{"formula": "MgNiO3", "sg": "R-3", "xc": "r2SCAN+U", "net magnetization [μB/atom]": 0.0}
{"formula": "RhAsSe", "sg": "R3", "xc": "r2SCAN+rVV10", "net magnetization [μB/atom]": 0.0}
{"formula": "Ag4ScSn3Te8", "sg": "R-3m", "xc": "r²SCAN", "net magnetization [μB/atom]": 0.0}
{"formula": "Sm3NiAl3Si2", "sg": "P-62m", "xc": "r²SCAN", "remark": "4f moments left out", "net magnetization [μB/atom]": 0.0}
{"formula": "boron nitride", "sg": "F-43m", "xc": "r2SCAN+D4", "net magnetization [μB/atom]": 0.0}
{"formula": "Bi13O20", "sg": "R3", "xc": "r²SCAN", "net magnetization [μB/atom]": 0.0}
{"formula": "Ba5W4O15", "sg": "P-3m1", "xc": "r²SCAN", "remark": "the magnetic order is undecided", "net magnetization [μB/atom]": 0.0}
{"formula": "Pb12O17", "sg": "P2/m", "xc": "GGA-PBEsol", "net magnetization [μB/atom]": 0.0}
{"formula": "BAs3O6", "sg": "P-1", "xc": "HSE", "net magnetization [μB/atom]": 0.0}
{"formula": "LiSi2N3", "sg": "Cmc21", "xc": "LDA", "net magnetization [μB/atom]": 0.0}
{"formula": "Ga2Al4O9", "sg": "C2/m", "xc": "HSE", "net magnetization [μB/atom]": 0.0}
{"formula": "Ir4B3", "sg": "Immm", "xc": "r²SCAN", "net magnetization [μB/atom]": 0.0}
{"formula": "V4O", "sg": "P4/nmm", "xc": "r²SCAN", "net magnetization [μB/atom]": 0.0}
{"formula": "Zn6Ga11Al3Ge6N26", "sg": "P3", "xc": "r²SCAN", "net magnetization [μB/atom]": 0.0}
{"formula": "tin monoxide", "sg": "Cmcm", "xc": "HSE06+D3", "net magnetization [μB/atom]": 0.0}
{"formula": "A15 Mo3Os", "xc": "r²SCAN", "net magnetization [μB/atom]": 0.0}